Calculated properties

At the harmonic transition-state theory on optB88-vdW//rev-vdW-DF2 level, SiBr₃N(CH₃)₂* → N(CH₃)₂* + SiBr₃* on Si-terminated tetragonal MoSi₂(112) (remark: the same calculation in rev-vdW-DF2 missed its lab check on barriers; only an estimate, as no saddle converged) shows a log10(k_f/s⁻¹) at 200 °C of 5.1, a log10(k_f/s⁻¹) at 300 °C of 6.6, a log10(k_f/s⁻¹) at 400 °C of 7.7, a base-10 logarithm of the per-site reverse rate constant in s⁻¹ at 300 °C and unit coverages of -4.1 and a log10 of the fraction of gas-phase collisions with the surface that lead to reaction at 300 °C of -3.1.

At the harmonic transition-state theory on rev-vdW-DF2 level, the reaction MoCp2* + H* → Mo(Cp)* + CpH* on Mo(321) (remark: this method missed its lab check on barriers; the saddle is only one stage's, and another may be higher; the barrier may be far too high, as the path may not begin at the reactant's lowest pose; DFT didn't follow the whole path; the saddle is mainly another motion than the bond's breaking) shows a log10 of the forward reaction rate per site in s⁻¹ at unit coverages and 200 °C of -2.4, a log10 of the forward reaction rate per site in s⁻¹ at unit coverages and 300 °C of 0.2, a log10 of the forward reaction rate per site in s⁻¹ at unit coverages and 400 °C of 2.1 and a base-10 logarithm of the per-site reverse rate constant in s⁻¹ at 300 °C and unit coverages of 5.9.

According to harmonic transition-state theory on optB88-vdW//rev-vdW-DF2, the reaction Ru(EtCp)2* → Ru(EtCp)* + (EtCp)* on Ru(0001) precovered with 3.8 NH per nm² (A = 1.59 nm²) (remark: the same calculation in rev-vdW-DF2 missed its lab check on clean surfaces' barriers; a lower path, on which other bonds change too, may exist; the path may rise further; only an estimate, as no saddle converged; may be too fast, as any rise to the separated fragments isn't counted) has a log10(k_f/s⁻¹) at 200 °C of -6.2, a log10(k_f/s⁻¹) at 300 °C of -2.7, a log10(k_f/s⁻¹) at 400 °C of -0.3 and a log10 of the reactive uptake coefficient at 300 °C, excluding site blocking by the layer of -11.2.

According to harmonic transition-state theory on RPBE//rev-vdW-DF2, RuCl(CO)* → RuCl* + CO* on C-precovered, Al-terminated RuAl(100) (5.6 C/nm²) (A = 1.07 nm²) (remark: the surface itself rearranges; the layer rearranges into a higher form than its reference, and a lower one may exist; the barrier may be too high, as the path starts above the reactants' lowest state; the barrier may be too low, as DFT didn't follow the whole path) has a log10(k_f/s⁻¹) at 200 °C of -3.5, a log10(k_f/s⁻¹) at 300 °C of -0.6, a log10(k_f/s⁻¹) at 400 °C of 1.3 and a base-10 logarithm of the per-site reverse rate constant in s⁻¹ at 300 °C and unit coverages of 0.0.

At the harmonic transition-state theory on rev-vdW-DF2 level, the reaction CH3Cl* → CH3* + Cl* on Si-terminated tetragonal WSi2(112) (remark: this method missed its lab check on barriers) shows a log10(k_f/s⁻¹) at 200 °C of 6.1, a log10(k_f/s⁻¹) at 300 °C of 7.1, a log10(k_f/s⁻¹) at 400 °C of 7.8, a base-10 logarithm of the per-site reverse rate constant in s⁻¹ at 300 °C and unit coverages of -13.5 and a log10 of the fraction of gas-phase collisions with the surface that lead to reaction at 300 °C of -4.4.

At the harmonic transition-state theory on r2SCAN+rVV10//rev-vdW-DF2 level, the reaction Ir(EtCp)(CO)2* → Ir(EtCp)(CO)* + CO* on Ir(111) (remark: the same calculation in rev-vdW-DF2 missed its lab check on barriers) shows a log10(k_f/s⁻¹) at 200 °C of 10.7, a log10(k_f/s⁻¹) at 300 °C of 11.1, a log10(k_f/s⁻¹) at 400 °C of 11.4, a base-10 logarithm of the per-site reverse rate constant in s⁻¹ at 300 °C and unit coverages of 4.9 and a log10 of the fraction of gas-phase collisions with the surface that lead to reaction at 300 °C of 0.0.

At the harmonic transition-state theory on RPBE//rev-vdW-DF2 level, loss of one Br atom from adsorbed MoO₂Br to the surface, forming MoO₂* and Br*, on Si-terminated Mo₃Si(110) shows a log10(k_f/s⁻¹) at 200 °C of 6.7, a log10(k_f/s⁻¹) at 300 °C of 7.8, a log10(k_f/s⁻¹) at 400 °C of 8.6 and a base-10 logarithm of the per-site reverse rate constant in s⁻¹ at 300 °C and unit coverages of 4.9.

At the harmonic transition-state theory on r2SCAN+rVV10//rev-vdW-DF2 level, CH₃C(CH)O* + O* -> CH₃C(C)O* + OH* on Rh (111) (remark: the same calculation in rev-vdW-DF2 missed its lab check on barriers; the slab's lower magnetic state isn't used) shows a log10 of the forward reaction rate per site in s⁻¹ at unit coverages and 200 °C of -1.7, a log10 of the forward reaction rate per site in s⁻¹ at unit coverages and 300 °C of 0.9, a log10 of the forward reaction rate per site in s⁻¹ at unit coverages and 400 °C of 2.7 and a base-10 logarithm of the per-site reverse rate constant in s⁻¹ at 300 °C and unit coverages of 2.3.

According to harmonic transition-state theory on RPBE//rev-vdW-DF2, AlH(CH₃)₂I* + ScI₂* → AlH(CH₃)I* + Sc(CH₃)I₂* on Al₃Sc(111) (Al/Sc termination) (remark: close to its periodic image, so may depend on the cell's size; only an estimate, as no saddle converged) has a log10 of the forward reaction rate per site in s⁻¹ at unit coverages and 200 °C of 8.2, a log10 of the forward reaction rate per site in s⁻¹ at unit coverages and 300 °C of 9.0, a log10 of the forward reaction rate per site in s⁻¹ at unit coverages and 400 °C of 9.6 and a base-10 logarithm of the per-site reverse rate constant in s⁻¹ at 300 °C and unit coverages of 7.8.

According to harmonic transition-state theory on RPBE//rev-vdW-DF2, the decomposition of chemisorbed or physisorbed CH₃CH₂C to surface-bound CH₃CHC and H on Ni/Si-terminated NiSi(111) has a log10(k_f/s⁻¹) at 200 °C of 4.7, a log10(k_f/s⁻¹) at 300 °C of 6.1, a log10(k_f/s⁻¹) at 400 °C of 7.1 and a base-10 logarithm of the per-site reverse rate constant in s⁻¹ at 300 °C and unit coverages of 4.3.

According to harmonic transition-state theory on optB88-vdW//rev-vdW-DF2, the elementary step NH₃* + F* → NH₂* + HF* on Co/Si-terminated CoSi(100) (remark: the same calculation in rev-vdW-DF2 missed its lab check on barriers) has a log10 of the forward reaction rate per site in s⁻¹ at unit coverages and 200 °C of -0.9, a log10 of the forward reaction rate per site in s⁻¹ at unit coverages and 300 °C of 1.5, a log10 of the forward reaction rate per site in s⁻¹ at unit coverages and 400 °C of 3.1 and a base-10 logarithm of the per-site reverse rate constant in s⁻¹ at 300 °C and unit coverages of 10.9.

At the harmonic transition-state theory on rev-vdW-DF2 level, hydrogen transfer from adsorbed CH₃N to the N-terminated ε-TaN(10-11) surface to form adsorbed CH₂N (remark: this method missed its lab check on barriers) shows a log10(k_f/s⁻¹) at 200 °C of 5.1, a log10(k_f/s⁻¹) at 300 °C of 6.4, a log10(k_f/s⁻¹) at 400 °C of 7.4 and a base-10 logarithm of the per-site reverse rate constant in s⁻¹ at 300 °C and unit coverages of 2.0.

At the harmonic transition-state theory on r2SCAN+rVV10//rev-vdW-DF2 level, cyclo[C(CH₂CH₃)(SiCl₃)CHCHCHCH]* to cyclo[C(CH₂CH₃)(SiCl₂)CHCHCHCH]* + Cl* over Ni-terminated δ-Ni₂Si(100) (axes b < a < c) (remark: the same calculation in rev-vdW-DF2 missed its lab check on barriers) shows a log10(k_f/s⁻¹) at 200 °C of 3.8, a log10(k_f/s⁻¹) at 300 °C of 5.2, a log10(k_f/s⁻¹) at 400 °C of 6.2, a base-10 logarithm of the per-site reverse rate constant in s⁻¹ at 300 °C and unit coverages of -7.0 and a log10 of the fraction of gas-phase collisions with the surface that lead to reaction at 300 °C of 0.0.

According to harmonic transition-state theory on rev-vdW-DF2, the CH₂CH(a) → C₂H₂(a) + H(a) step on the C49-TiSi₂(021) slab terminated by Si (bulk cell with a < c < b) (remark: this method missed its lab check on barriers) has a log10(k_f/s⁻¹) at 200 °C of 6.6, a log10(k_f/s⁻¹) at 300 °C of 7.7, a log10(k_f/s⁻¹) at 400 °C of 8.4 and a base-10 logarithm of the per-site reverse rate constant in s⁻¹ at 300 °C and unit coverages of 8.4.

According to harmonic transition-state theory on rev-vdW-DF2, the reaction Cu(acac)* + O* → Cu* + CH3C(O)2CHC(CH3)O* on Cu(111) (acac: acetylacetonate) (remark: this method missed its lab check on barriers; the saddle is only one stage's, and another may be higher; DFT didn't follow the whole path) has a log10 of the forward reaction rate per site in s⁻¹ at unit coverages and 200 °C of -1.1, a log10 of the forward reaction rate per site in s⁻¹ at unit coverages and 300 °C of 1.0, a log10 of the forward reaction rate per site in s⁻¹ at unit coverages and 400 °C of 2.5 and a base-10 logarithm of the per-site reverse rate constant in s⁻¹ at 300 °C and unit coverages of 10.1.

According to harmonic transition-state theory on rev-vdW-DF2, the reaction CH2CHCCH* → CHCHCCH* + H* on Si-terminated IrSi(011) (axes b < a < c) (remark: this method missed its lab check on barriers) has a log10(k_f/s⁻¹) at 200 °C of 6.6, a log10(k_f/s⁻¹) at 300 °C of 7.8, a log10(k_f/s⁻¹) at 400 °C of 8.6, a base-10 logarithm of the per-site reverse rate constant in s⁻¹ at 300 °C and unit coverages of 7.8 and a log10 of the fraction of gas-phase collisions with the surface that lead to reaction at 300 °C of 0.0.

According to harmonic transition-state theory on RPBE//rev-vdW-DF2, the reaction AlCpI2* → AlI2* + (Cp)* on Al-terminated Al3Ti(110) has a log10(k_f/s⁻¹) at 200 °C of 8.2, a log10(k_f/s⁻¹) at 300 °C of 9.0, a log10(k_f/s⁻¹) at 400 °C of 9.6, a base-10 logarithm of the per-site reverse rate constant in s⁻¹ at 300 °C and unit coverages of 7.6 and a log10 of the fraction of gas-phase collisions with the surface that lead to reaction at 300 °C of -0.6.

According to harmonic transition-state theory on optB88-vdW//rev-vdW-DF2, the reaction Ni(acac)2* → Ni(acac)* + acac* on Al/Ni-terminated NiAl(110) precovered with 2.4 CH3 per nm² (1.64 nm² cell, acac: acetylacetonate) (remark: the same calculation in rev-vdW-DF2 missed its lab check on clean surfaces' barriers; only an estimate, as no saddle converged; may be too fast, as any rise to the separated fragments isn't counted) has a log10(k_f/s⁻¹) at 200 °C of 5.5, a log10(k_f/s⁻¹) at 300 °C of 6.8 and a log10(k_f/s⁻¹) at 400 °C of 7.6.

At the harmonic transition-state theory on r2SCAN+rVV10//rev-vdW-DF2 level, scission of chemisorbed SiH₂F into adsorbed SiH₂ and adsorbed F on CsCl-type RuSi(110) with Ru/Si termination (remark: the same calculation in rev-vdW-DF2 missed its lab check on barriers) shows a log10(k_f/s⁻¹) at 200 °C of 2.2, a log10(k_f/s⁻¹) at 300 °C of 4.2, a log10(k_f/s⁻¹) at 400 °C of 5.4 and a base-10 logarithm of the per-site reverse rate constant in s⁻¹ at 300 °C and unit coverages of 13.0.

At the harmonic transition-state theory on RPBE//rev-vdW-DF2 level, loss of one H atom from adsorbed SiH₃ to the surface, forming SiH₂* and H*, on Si-terminated Mo₅Si₃(110) shows a log10(k_f/s⁻¹) at 200 °C of 7.4, a log10(k_f/s⁻¹) at 300 °C of 8.3, a log10(k_f/s⁻¹) at 400 °C of 9.0 and a base-10 logarithm of the per-site reverse rate constant in s⁻¹ at 300 °C and unit coverages of 8.0.

According to harmonic transition-state theory on RPBE//rev-vdW-DF2, the reaction Co(CH2CHCH2)(CO)* → Co(CO)* + CH2CHCH2* on Si-terminated CoSi2(111) has a log10(k_f/s⁻¹) at 200 °C of 10.7, a log10(k_f/s⁻¹) at 300 °C of 11.3, a log10(k_f/s⁻¹) at 400 °C of 11.7 and a base-10 logarithm of the per-site reverse rate constant in s⁻¹ at 300 °C and unit coverages of 6.6.

At the harmonic transition-state theory on rev-vdW-DF2 level, the reaction SiF(CH3)3* → Si(CH3)3* + F* on W(110) (remark: this method missed its lab check on barriers) shows a log10(k_f/s⁻¹) at 200 °C of 4.9, a log10(k_f/s⁻¹) at 300 °C of 6.0, a log10(k_f/s⁻¹) at 400 °C of 6.8, a base-10 logarithm of the per-site reverse rate constant in s⁻¹ at 300 °C and unit coverages of 2.8 and a log10 of the fraction of gas-phase collisions with the surface that lead to reaction at 300 °C of -5.6.

According to harmonic transition-state theory on r2SCAN+rVV10//rev-vdW-DF2, the reaction TaI* → Ta* + I* on Al-terminated Al3Ta(110) (remark: the same calculation in rev-vdW-DF2 missed its lab check on barriers) has a log10(k_f/s⁻¹) at 200 °C of 1.8, a log10(k_f/s⁻¹) at 300 °C of 3.6, a log10(k_f/s⁻¹) at 400 °C of 4.9 and a base-10 logarithm of the per-site reverse rate constant in s⁻¹ at 300 °C and unit coverages of 10.5.

At the harmonic transition-state theory on r2SCAN+rVV10//rev-vdW-DF2 level, the reaction Co(tmeda)Cl2* + AlH2* → Co(tmeda)Cl* + AlH2Cl* on Al/Co-terminated CoAl(110) (tmeda: tetramethylethylenediamine) (remark: the same calculation in rev-vdW-DF2 missed its lab check on barriers; the energy of spin polarization is rev-vdW-DF2's; may be too high, as its change with spin is borrowed; only an estimate, as no saddle converged; the slab's lower magnetic state isn't used; further bonds break past the saddle) shows a log10 of the forward reaction rate per site in s⁻¹ at unit coverages and 200 °C of 3.5, a log10 of the forward reaction rate per site in s⁻¹ at unit coverages and 300 °C of 5.1, a log10 of the forward reaction rate per site in s⁻¹ at unit coverages and 400 °C of 6.3 and a base-10 logarithm of the per-site reverse rate constant in s⁻¹ at 300 °C and unit coverages of -10.0.